DFT results

formula	symmetry	system	theory	result
Pt3Hg	Pm-3m, No. 221	-	WC	density of states within about 0.2 eV of the Fermi energy 1.014 states/eV per atom; mean Fermi velocity ⟨vF⟩ 3.791 10⁵ m/s
Ni3Al2Sb2	Cm, No. 8	-	r2SCAN	density of states within about 0.2 eV of the Fermi energy 0.401 states/eV per atom
ZrTi2N3(110)	I4/mmm, No. 139	8.8 Å thick layer	PBE	density of states within about 0.2 eV of the Fermi energy 0.519 states/eV per atom
CoRu(11-20)	R-3m, No. 166	7.7 Å thick layer	PBEsol	density of states within about 0.2 eV of the Fermi energy 1.503 states/eV per atom; spin polarization near the Fermi level -6.59 %; highest spin magnetic moment among all atomic sites 1.455 Bohr magnetons
B1 indium nitride(110)	-	8.2 Å thick layer	revPBE	density of states within about 0.2 eV of the Fermi energy 0.233 states/eV per atom
CoNiGe2Si2	R-3m, No. 166	-	PBE	density of states within about 0.2 eV of the Fermi energy 0.204 states/eV per atom
Pt (platinum)	-	(111) film, ca. 14 Å thick, outermost platinum exchanged for ruthenium	PBEsol	density of states within about 0.2 eV of the Fermi energy 1.490 states/eV per atom
B2 AlPt	-	-	PBE	density of states within about 0.2 eV of the Fermi energy 0.330 states/eV per atom
Ni3In2Bi2(001)	C2/m, No. 12	15.4 Å thick layer	r2SCAN	density of states within about 0.2 eV of the Fermi energy 0.573 states/eV per atom
HfNb3Ti2C6(100)	C2/m, No. 12	13.3 Å thick layer	LDA	density of states within about 0.2 eV of the Fermi energy 0.363 states/eV per atom
AgCu	P3m1	-	r2SCAN	density of states within about 0.2 eV of the Fermi energy 0.270 states/eV per atom; mean Fermi velocity ⟨vF⟩ 11.92 10⁵ m/s
tetragonal lanthanum dicarbide(110)	-	8.4 Å thick layer	PBE	density of states within about 0.2 eV of the Fermi energy 0.343 states/eV per atom